Computed values

Compound  Space group  Case  Theory  Remark  Result
V$_{3}$CuN  No. 221  -  rSCAN  -  density of states within about 0.2 eV of the Fermi energy 0.954 states/eV per atom
Nb$_{5}$MnIr$_{4}$  No. 123  -  HISS  -  calculated E$_{gap}$ 0.00 eV
SrSiOSe2  P212121  -  r2SCAN meta-GGA  -  calculated E$_{gap}$ 3.88 eV
PbGe$_{3}$Te$_{4}$  No. 6  -  revTPSS  doubtful: the cells may differ in a second way, such as a distortion that only some of them made, so their differences needn't come from the stated change  median optical transition energy E$_{med}$ 2.039 eV
Co$_{3}$Pd$_{2}$  No. 123  on the lattice of Co3Ni2  DFT (PBEsol)  -  density of states within about 0.2 eV of the Fermi energy 0.930 states/eV per atom; spin polarization P close to the Fermi level -60.30 %; isotropic shear modulus μ (Hill approximation) 178.6 GPa; aggregate Young's modulus Y (VRH) 473.9 GPa; elastic stiffness coefficient c$_{11}$ 832.4 GPa; elastic stiffness coefficient c$_{12}$ 223.4 GPa
CoPd5  R32  at 12 GPa  DFT (PBEsol)  -  mean atomic volume 13.4 Å^3/atom
MnV$_{4}$Co$_{2}$Pd  No. 139  -  DFT (PBEsol)  -  formation enthalpy -0.02 eV atom⁻¹
ordered K$_{3}$Zn$_{0.5}$Cd$_{0.5}$H$_{5}$  No. 121  -2% biaxial strain in the (001) plane  r2SCAN meta-GGA  -  hole effective mass (harmonic mean over directions) 2.155 m_0; energy relative to the unstrained structure 1.642 meV/atom; mean in-plane normal stress in the tension-positive convention -0.638 GPa
ordered CsPbI$_{0.75}$Cl$_{2.25}$  No. 6  +2% biaxial strain in the (100) plane  HSE06 hybrid DFT  -  electron band mass 0.84 m_0
CeRuAsO  P4/nmm  -  MACE-MPA-0 (machine-learned potential)  -  formation enthalpy -1.95 eV atom⁻¹
ScInSe3  R3m  -  r²SCAN+D3(BJ)  -  mass density 4.982 g/cc; average nearest-neighbour interatomic distance 2.594 angstrom; cell length a 3.992 angstrom; c-axis lattice parameter 28.74 angstrom; mean Sc-site bond distance (CN = 6) 2.720 angstrom
Ge2H2Cl4  P21/c  -  GW (G0W0@r²SCAN)  -  calculated E$_{gap}$ 6.97 eV